HSE gives BaCuScS3 (Cmcm) (remark: with a line 90% as strong at 237 cm⁻¹) a dominant Raman peak position (HSE06, 150–450 cm⁻¹ window) of 261 cm^-1. r2SCAN+U predicts that tavorite vanadium fluorophosphate has an E_f of -2.58 eV/atom. HSE06, on the structure from r2SCAN, of the electrons alone, at long wavelengths predicts that CdSn3Ta2O9 (Cm) has a HSE06-calculated refractive-index anisotropy Δn of 0.102 and a HSE06 refractive index of 2.179. HSE gives cubic cesium lead fluoride a computed smallest direct gap of 3.71 eV. r²SCAN gives orthorhombic ε-gallium oxide a highest piezoelectric coupling k² for thickness-longitudinal vibration of 2.0 %, a piezoelectric charge coefficient d33 along the direction of its maximum of 7.1 pC/N, a maximum longitudinal piezoelectric constant e33 of 0.95 C m⁻², a largest transverse piezoelectric stress coefficient e31,f of a film clamped in plane of 0.85 C m⁻², a maximum longitudinal piezoelectric voltage coefficient of 42.5 mV m/N and a highest thin-film figure of merit for energy harvesting (e31,f²/ε) of 4.5 GPa. GGA-PBEsol predicts that Dy2TeS2 (Immm) (temperature: 300) has a κL in the highest-conductivity direction (BTE, PBEsol, 300 K) of 3.11 W/m-K, an average lattice thermal conductivity of the isotopically pure crystal at 300 K (BTE, PBEsol) of 2.30 W/m-K, a 4ph share of the total scattering rate of heat-carrying phonons in a PBEsol phonon BTE calculation at 300 K of 25.1 %, a phonon mean free path at 50% cumulative lattice thermal conductivity at 300 K (BTE, PBEsol) of 10.0 nm, a phonon thermal conductivity in the a direction at 300 K from the BTE with PBEsol force constants of 2.40 W/m-K and a b-axis lattice thermal conductivity κ_lat at 300 K (PBEsol, phonon BTE) of 3.11 W/m-K. Boltzmann equation in r2SCAN gives Zn3Ta2O8 (C2/c) (temperature: 300, grain: 1) a Tr(κL)/3 at 300 K from DFT (r2SCAN) and the Boltzmann transport equation of 5.58 W/m-K, a smallest eigenvalue of the κL tensor at 300 K (r2SCAN-BTE) of 4.99 W/m-K, a κL,max/κL,min at 300 K (r2SCAN, BTE) of 1.28, an average phonon linewidth-to-frequency ratio at 300 K from the Boltzmann transport equation with r2SCAN of 2.09 %, a Wigner coherence term as a fraction of the total lattice thermal conductivity at 300 K (r2SCAN, Boltzmann transport) of 7.01 % and a direction-averaged κL (r2SCAN, phonon BTE, 300 K, grain size 1 nm) of 0.841 W/m-K. r²SCAN gives the (0001) surface of Ti3SnN2 (P63/mmc) an E_vac − EF of 4.91 eV. HSE predicts that SrRh2O4 (Pnma) has a computed band gap Eg of 2.48 eV. r²SCAN gives Li2MnSnSe4 (Pc) an elastic shear modulus of 13 GPa and a Young's modulus of 36 GPa. Measurements on ZnS (F-43m) find a thermal conductivity of 0.26 W/(cm K) (zincblende, 300 K). Boltzmann equation in PET-MAD, on a structure that the potential relaxed and DFT didn't gives zinc-blende ZnS (F-43m) (temperature: 300) a mean phonon thermal conductivity κph at 300 K from the Peierls-Boltzmann equation with a learned interatomic potential of 43.85 W/m-K, a κL along the highest-κL direction (BTE, MLIP, 300 K) of 43.85 W/m-K, a phonon thermal conductivity κph in the direction where it is lowest, from the Boltzmann equation with an ML potential at 300 K of 43.85 W/m-K, a κL,max/κL,min at 300 K (MLIP, BTE) of 1.00, a Tr(κL)/3 of the isotope-pure crystal at 300 K from the phonon Boltzmann equation with an ML interatomic potential of 50.10 W/m-K and an average phonon linewidth-to-frequency ratio at 300 K from the Boltzmann transport equation with a machine-learned interatomic potential of 1.84 %. r²SCAN predicts that the (001) surface of Mg2TeO5 (Cmcm) has a surface energy of 0.86 J/m². AMSET without the carriers' screening of phonons (r2SCAN's bands fitted to HSE06's, with spin-orbit coupling) gives Na2CuAs (Cmcm) an AMSET-calculated electron mobility μe at 600 K of 42 cm²/Vs, a peak n-type thermoelectric power factor S²σ at 600 K from AMSET of 18.9 μW/(cm K²), a Seebeck coefficient calculated with AMSET at 600 K and an electron concentration of 10¹⁹ cm⁻³ of -358 uV/K, a zT_max (n-type, 600 K, assumed κ_lat) of 0.66, an AMSET-calculated n-type mobility at 600 K along the axis with the second-highest mobility of 33 cm²/Vs and a 1/τ_POP (electrons, pure crystal, 600 K) of 115.2 per ps. Experimentally, MgGeP2 (sphalerite, F-43m) has a band gap of 2.0 eV. r2SCANh predicts that MgGeP2 (I-42d) has a computed band gap Eg of 2.18 eV. r2SCAN+rVV10 gives YBO2Se (Cmc21) a mean atomic volume of 19.1 Å^3/atom. r2SCAN+rVV10 predicts that the (21-2) surface of Ba2SrSb2 (P2_1/c) has a surface energy of 0.62 J/m².